First-principles data

K2TiI2Br4 (No. 12) was studied in r²SCAN+rVV10 shifted to the HSE06 gap, where its calculated offset of the absorption onset above the band gap equals 0.03 eV, its direct absorption onset at α = 10 μm⁻¹ equals 2.42 eV, its direct absorption coefficient at 589 nm equals 0.00 per μm and its ideal PCE at 0.5 μm absorber thickness (direct transitions only) equals 16.2 %.
Within r²SCAN, YOsGeSi (No. 11) is found to have a R at λ = 450 nm of 43 %, a R at λ = 550 nm of 40 %, a R at λ = 633 nm of 41 % and a R at λ = 650 nm of 41 %.
barium tin fluoride (Ba4SnF10) (No. 87) was studied in HSE, where its calculated band-gap energy equals 6.0 eV.
calcium gold zinc silicide (CaAuZn2Si) (No. 107) was studied in r²SCAN, where its volume-normalised absorption cross-section of a small spherical particle in water over 400–700 nm equals 13 μm²/μm³ and its volume-normalised absorption cross-section of a small spherical particle in water over 700–1350 nm equals 8.7 μm²/μm³.
barium strontium arsenide (BaSrAs) (No. 11) was studied in r²SCAN+rVV10, where its cell volume per atom equals 48 Å³/atom.
strontium nickel gold arsenide (Sr2NiAuAs2) (No. 187) was studied in r²SCAN, where its resistivity–mean free path product along the worst axis equals 268 ×10⁻¹⁶ Ω m².
strontium palladium copper nitride (Sr2PdCuN) (No. 123) was studied in r²SCAN, where its R at λ = 450 nm equals 50 %, its R at λ = 550 nm equals 46 %, its R at λ = 633 nm equals 43 % and its R at λ = 650 nm equals 43 %.
intermetallic MgNiIn (No. 70) was studied in r²SCAN, where its reflectance dip wavelength equals 510 nm and its reflectivity at the dip equals 51 %.